NpRb₂S₆Tb₂ (space group C2/m, #12) / r2SCAN+rVV10 (remark: 4f levels left out) / energy above hull 5 meV/atom / density 4.71 g/cm³ / net moment without 4f moments 0.00 μB per formula unit / formation energy with spin-orbit coupling -2.069 eV/atom
Cl₃Lu₂N (space group C2/m, #12) / r2SCAN+rVV10 / electron mass (along b) 0.77 m_e / electron mass (at 13° from a) 1.4 m_e / electron mass (at 13° from the normal to the ab plane) 4.7 m_e
B₈O (space group Pm, #6) / r2SCAN / volume 7.4 Å³/atom
Cl₈CuK₂U (space group P2/m, #10) / HSE06 / calculated least direct gap 1.19 eV
H₅K₄O₁₆PS₃ (space group P1, #1) / r2SCAN / electron mass (at 22° from [01−1]) 0.53 m_e / electron mass (at 23° from [1−1−1]) 0.56 m_e / electron mass (at 22° from [101]) 0.58 m_e
Cs₂NpO₆Tl₃ (space group C2/m, #12) / r2SCAN / hole mass (along b) 0.81 m_e / hole mass (at 3° from c) 1.7 m_e / hole mass (at 3° from the normal to the bc plane) 3.4 m_e
O₆PuTlV (space group C2, #5) / r2SCAN / magnetic moment 0.22 μB/atom
Co₄Lu₅Si₁₄ (space group P2₁/c, #14) / r2SCAN / electrons per atom (filled shells, Si 3p) 2.8 / band centre from the Fermi level (filled shells, Si 3p) -3.99 eV
Au₄Ti (space group I4/m, #87) / r2SCAN / shear modulus 43.8 GPa / Young's modulus 120 GPa / Poisson ratio 0.37 / density 16.3 g/cm³ / hydrostatic bulk modulus 158 GPa / universal anisotropy index 0.92
vanadium diselenide (space group P6₃/mmc, #194) / r2SCAN+rVV10 / reflectance (450 nm) 32 % / reflectance (550 nm) 36 % / reflectance (633 nm) 42 % / reflectance (650 nm) 44 %
AuBaGdSSe₂ (space group Cmcm, #63) / r2SCAN+rVV10 / electrons per atom (filled shells, Ba 5p) 6.0 / band centre from the valence band top (filled shells, Ba 5p) -12.92 eV / electrons per atom (filled shells, Gd 5d) 1.9 / electrons per atom (filled shells, Gd 4f) 7.1 / band centre from the valence band top (filled shells, Gd 4f) -4.97 eV / electrons per atom (filled shells, Au 5d) 9.6
As₂InNaRb₂ (space group Ibam, #72) / r2SCAN+rVV10 / quadrupole coupling size (Na) 2.14 MHz / highest NQR line (Na) 1.07 MHz / field gradient Vzz (In) 1.08 ×10²¹ V/m² / field gradient's asymmetry (In) 0.63 / quadrupole coupling size (In) 20.1 MHz / highest NQR line (In) 3.23 MHz